DFT results

TM run on La2YBiTe2 in Imm2, +1.2% uniaxial strain along [001] finished: density of electronic states g(E) within roughly 0.2 eV on either side of the Fermi level = 0.556 states/eV per atom
optB88-vdW run on W2GaC in P6_3/mmc finished: density of electronic states g(E) within roughly 0.2 eV on either side of the Fermi level = 0.531 states/eV per atom
DFT (r2SCAN) run on BaZnPbGa2 in Imm2 finished: density of electronic states g(E) within roughly 0.2 eV on either side of the Fermi level = 0.301 states/eV per atom, polycrystalline shear modulus in the Voigt-Reuss-Hill approximation = 23.45 GPa, Young's modulus E in the Hill approximation = 60.22 GPa, Poisson's ratio (Hill) = 0.284, vL (polycrystal) = 3.271 km/s, transverse elastic wave velocity in the polycrystal = 1.796 km/s
DFT-PBEsol run on Ti2Ag in I4/mmm, uniaxially strained by -0.75% along [100] finished: density of electronic states g(E) within roughly 0.2 eV on either side of the Fermi level = 0.760 states/eV per atom, ⟨vF⟩ = 3.152 10⁵ m/s, energy difference ΔE with respect to the unstrained lattice = 0.367 meV per atom, uniaxial stress σ (positive in tension) = -0.659 GPa
WC run on TaTi3Bi2P2 in P3m1 finished: density of electronic states g(E) within roughly 0.2 eV on either side of the Fermi level = 0.442 states/eV per atom
r2SCAN-L run on BaAu2Bi2 in P2_1/m finished: density of electronic states g(E) within roughly 0.2 eV on either side of the Fermi level = 0.338 states/eV per atom
MS2 run on HfTaNbN3 in P3m1 finished: density of electronic states g(E) within roughly 0.2 eV on either side of the Fermi level = 0.405 states/eV per atom
DFT (r2SCAN) run on Ti5Al2C3 MAX phase (remark: doubtful) finished: density of electronic states g(E) within roughly 0.2 eV on either side of the Fermi level = 0.293 states/eV per atom
r2SCAN+rVV10 run on NbRu2RhAl2 in P4mm finished: density of electronic states g(E) within roughly 0.2 eV on either side of the Fermi level = 0.450 states/eV per atom
DFT (r2SCAN) run on BaLaFeTaO6 in I-4 finished: density of electronic states g(E) within roughly 0.2 eV on either side of the Fermi level = 0.375 states/eV per atom, spin polarisation in the vicinity of the Fermi level = -100 %, maximum local spin moment = 3.689 μ_B
DFT (r2SCAN) run on MgLa2N in P6_3/mmc, lattice fixed to that of MgSc2N (remark: doubtful) finished: density of electronic states g(E) within roughly 0.2 eV on either side of the Fermi level = 0.943 states/eV per atom
GAM run on HfTiMoPd in P4mm finished: density of electronic states g(E) within roughly 0.2 eV on either side of the Fermi level = 0.730 states/eV per atom, ⟨vF⟩ = 3.657 10⁵ m/s, polycrystalline shear modulus in the Voigt-Reuss-Hill approximation = 72.51 GPa, Young's modulus E in the Hill approximation = 187.6 GPa, C11 = 246.0 GPa, C12 = 114.5 GPa
DFT (LDA) run on LiMnI4 in P2/m finished: density of electronic states g(E) within roughly 0.2 eV on either side of the Fermi level = 0.337 states/eV per atom, spin polarisation in the vicinity of the Fermi level = 97.45 %, maximum local spin moment = 3.699 μ_B
DFT (r2SCAN) run on Cr2B3 in Cmcm, +1% uniaxial strain along [010] finished: density of electronic states g(E) within roughly 0.2 eV on either side of the Fermi level = 0.570 states/eV per atom, energy difference ΔE with respect to the unstrained lattice = 1.213 meV per atom, uniaxial stress σ (positive in tension) = 5.416 GPa
DFT (r2SCAN) run on Sc4CGa2 in I4/mmm finished: density of electronic states g(E) within roughly 0.2 eV on either side of the Fermi level = 0.464 states/eV per atom, C11 = 185.6 GPa, C12 = 12.29 GPa, C13 = 56.19 GPa, C33 = 118.3 GPa, C44 = -7.05 GPa
DFT (r2SCAN) run on Pt3Cu4 in R3m, +3% biaxial strain in the (10-10) plane finished: density of electronic states g(E) within roughly 0.2 eV on either side of the Fermi level = 0.474 states/eV per atom, energy difference ΔE with respect to the unstrained lattice = 23.02 meV per atom, average in-plane normal stress (+ tensile, − compressive) = 8.768 GPa
WC run on Ti6O in P-31m, +2% strain along the [0001] axis, no transverse cell relaxation finished: density of electronic states g(E) within roughly 0.2 eV on either side of the Fermi level = 0.818 states/eV per atom
DFT (LDA) run on Sc2FeAl4Sn2 in I4/mmm finished: density of electronic states g(E) within roughly 0.2 eV on either side of the Fermi level = 0.335 states/eV per atom
vdW-DF2 run on CaIr2Ga2 in P4/mbm finished: density of electronic states g(E) within roughly 0.2 eV on either side of the Fermi level = 0.288 states/eV per atom
hybrid DFT (HSE06) run on Ti3Nb3Pb2 in R32, lattice fixed to that of Ti3Nb3Pt2 finished: density of electronic states g(E) within roughly 0.2 eV on either side of the Fermi level = 0.805 states/eV per atom
MS-B86bl run on TaV2C in Cmcm finished: density of electronic states g(E) within roughly 0.2 eV on either side of the Fermi level = 0.404 states/eV per atom
hybrid DFT (HSE06) run on K2MgCoH6 in P-3m1, at 5 GPa finished: density of electronic states g(E) within roughly 0.2 eV on either side of the Fermi level = 0.229 states/eV per atom
DFT (r2SCAN) run on HgZnO2 in I4_1/amd finished: density of electronic states g(E) within roughly 0.2 eV on either side of the Fermi level = 0.120 states/eV per atom
DFT (r2SCAN) run on CeZnMg in P6_3/mmc finished: density of electronic states g(E) within roughly 0.2 eV on either side of the Fermi level = 0.945 states/eV per atom, spin polarisation in the vicinity of the Fermi level = 51.05 %, maximum local spin moment = 1.166 μ_B